Computed values

* amorphous Si3N4 with 4.3 NH2 and 4.3 NH per nm², reaction [C5H8O2]H* + RuO4 → [C5H8O2]ORuO2(OH)* at a full inhibitor layer of pivalic acid (bound by tBuCOOH + NH2* → C5H9O2* + NH3; 3.4 per nm²), 1.16 nm² cell: optB88-vdW//r²SCAN+rVV10 (remark: not checked against measurements; an unconfirmed saddle; its edge-sharing tetrahedra may be unusually reactive; one patch of a glass that a learned potential made; the slab has a lower form) apparent barrier (transition state vs. separated reactants) 0.89 eV
* bare W(110) surface, reaction MoCl5 → MoCl4* + Cl* at a full inhibitor layer of benzaldehyde (bound by benzaldehyde → C7H5O* + ½ H2; 2.0 per nm²), less one molecule per cell,, cell footprint 1.48 nm²: optB88-vdW//r²SCAN+rVV10 (remark: not checked against measurements) apparent barrier (transition state vs. separated reactants) -5.73 eV, activation energy from the adsorbed state 0.35 eV, change in transition-state energy due to the inhibitor (inhibited − uninhibited, most favorable site on each) 0.27 eV, reaction energy from the separated reactants to the adsorbed products -6.10 eV
* clean TiN(100), reaction Ru(EtCp)2 → C14H17Ru* + H* (by C-H scission, on the surface's metal atoms; Ru(EtCp)2 = bis(ethylcyclopentadienyl)ruthenium) at a full inhibitor layer of trimethoxy(propyl)silane (bound by Si(nPr)(OMe)3 → SiC5H13O2* + CH3O*; 1.7 per nm²), cell footprint 1.78 nm²: optB88-vdW//r²SCAN+rVV10 (remark: not checked against measurements; from a constrained structure, not a true saddle; other bonds change too) apparent barrier (transition state vs. separated reactants) 1.47 eV, change in transition-state energy due to the inhibitor (inhibited − uninhibited, most favorable site on each) 1.26 eV
* bare Ru(0001), reaction Ru(EtCp)2 → C14H17Ru* + H* (by C-H scission; Ru(EtCp)2 = bis(ethylcyclopentadienyl)ruthenium) at a full inhibitor layer of benzaldehyde (bound by benzaldehyde → C7H5O* + ½ H2; 2.5 per nm²), 1.57 nm² cell: optB88-vdW//r²SCAN+rVV10 (remark: not checked against measurements; the inhibitors move aside, over an unknown barrier) apparent barrier (transition state vs. separated reactants) 1.07 eV, activation energy from the adsorbed state 2.28 eV, change in transition-state energy due to the inhibitor (inhibited − uninhibited, most favorable site on each) 2.75 eV, reaction energy from the separated reactants to the adsorbed products 0.81 eV
* amorphous HfO2 surface with an OH density of 6.7 nm⁻², reaction [C4H9S]* + HfCp2Cl2 → Cl* + [C4H9S]Hf(C5H5)2Cl (HfCp2Cl2 = dichlorobis(cyclopentadienyl)hafnium) at a full inhibitor layer of butanethiol (bound by BuSH + OH* → C4H9S* + H2O; 3.3 per nm²), cell footprint 1.19 nm²: optB88-vdW//r²SCAN+rVV10 (remark: not checked against measurements; an unconfirmed saddle; one patch of a glass that a learned potential made) apparent barrier (transition state vs. separated reactants) -0.09 eV, activation energy from the adsorbed state 0.94 eV
* amorphous Ta2O5 surface with an OH density of 4.7 nm⁻², reaction O-H* + Ru(tmm)(CO)3 → O-Ru(CO)3(tmm·H)* (Ru(tmm)(CO)3 = tricarbonyl(trimethylenemethane)ruthenium) at a full inhibitor layer of butanethiol (bound by BuSH + OH* → C4H9S* + H2O; 3.1 per nm²), less one molecule per cell,, cell footprint 1.27 nm²: optB88-vdW//r²SCAN+rVV10 (remark: not checked against measurements; an unconfirmed saddle; one patch of a glass that a learned potential made; the slab has a lower form) apparent barrier (transition state vs. separated reactants) -0.26 eV, activation energy from the adsorbed state 0.99 eV, change in transition-state energy due to the inhibitor (inhibited − uninhibited, most favorable site on each) -0.33 eV
* amorphous SiO2 with 4.1 OH per nm², reaction O-H* + Ru(EtCp)2 → O-Ru(EtCp)* + EtCpH (Ru(EtCp)2 = bis(ethylcyclopentadienyl)ruthenium) at a full inhibitor layer of trimethoxy(propyl)silane (bound by Si(nPr)(OMe)3 + H* → SiC5H13O2* + CH4O; 2.8 per nm²), less one molecule per cell,, 1.45 nm² cell: ωB97M-V//r²SCAN+rVV10 (remark: not checked against measurements; one patch of a glass that a learned potential made; the slab has a lower form) apparent barrier (transition state vs. separated reactants) 1.68 eV, activation energy from the adsorbed state 2.61 eV, reaction energy from the separated reactants to the adsorbed products 0.80 eV, net reaction energy with reactants and products at infinite separation 2.05 eV
* Cu2O(100) model of the Cu native oxide, with 5.6 bridging OH sites per nm², reaction O-[C4H12NSi]* + MoCl5 → O-MoCl4* + [C4H12NSi]Cl at a full inhibitor layer of bis(dimethylamino)dimethylsilane (bound by SiMe2(NMe2)2 + H* → SiC4H12N* + C2H7N; 1.4 per nm²), less one molecule per cell,, cell footprint 1.43 nm²: r²SCAN+rVV10 (remark: not checked against measurements) apparent barrier (transition state vs. separated reactants) -0.35 eV, activation energy from the adsorbed state 2.63 eV, reaction energy from the separated reactants to the adsorbed products -1.56 eV, net reaction energy with reactants and products at infinite separation -1.62 eV
* amorphous Al2O3 with 7.2 OH per nm², reaction [C5HF6O2]* + MoCl5 → Cl* + [C5HF6O2]MoCl4* at a full inhibitor layer of hexafluoroacetylacetone (enol) (bound by Hhfac + OH* → C5HO2F6* + H2O; 2.7 per nm²), 1.11 nm² cell: rev-vdW-DF2//r²SCAN+rVV10 (remark: not checked against measurements; from a constrained structure, not a true saddle; one patch of a glass that a learned potential made; the slab has a lower form) apparent barrier (transition state vs. separated reactants) 3.24 eV, activation energy from the adsorbed state 3.64 eV
* bare Mo(110) surface, reaction MoO2Cl2 → MoO2Cl2* (between the inhibitors) at a full inhibitor layer of butanal (bound by butanal → C4H7O* + ½ H2; 5.9 per nm²), cell footprint 1.54 nm²: optB88-vdW//r²SCAN+rVV10 (remark: not checked against measurements; the top may be a constrained point on the way into the layer) apparent barrier (transition state vs. separated reactants) 0.56 eV
* amorphous InGaZnO4 surface with an OH density of 6.9 nm⁻², reaction O-[C3H9Si]* + Ru(EtCp)2 → O-Ru(EtCp)* + [C3H9Si]EtCp (Ru(EtCp)2 = bis(ethylcyclopentadienyl)ruthenium) at a full inhibitor layer of (dimethylamino)trimethylsilane (bound by SiMe3(NMe2) + H* → SiC3H9* + C2H7N; 3.4 per nm²), cell footprint 1.16 nm²: optB88-vdW//r²SCAN+rVV10 (remark: not checked against measurements; from a constrained structure, not a true saddle; one patch of a glass that a learned potential made; the slab has a lower form) apparent barrier (transition state vs. separated reactants) 5.18 eV
* bare Cu(111) surface, reaction RuCp2 → C10H9Ru* + H* (by C-H scission; RuCp2 = bis(cyclopentadienyl)ruthenium) at a full inhibitor layer of butylphosphonic acid (bound by BuPO3H2 → PC4H10O3* + ½ H2; 5.4 per nm²), cell footprint 1.48 nm²: rev-vdW-DF2//r²SCAN+rVV10 (remark: not checked against measurements; a surface atom is drawn up, over an unknown barrier; an inhibitor lifts off the surface, over an unknown barrier; from a constrained structure, not a true saddle; includes a rearrangement of the surface; the inhibitors move aside, over an unknown barrier) apparent barrier (transition state vs. separated reactants) 3.41 eV, activation energy from the adsorbed state 3.80 eV, change in transition-state energy due to the inhibitor (inhibited − uninhibited, most favorable site on each) 2.94 eV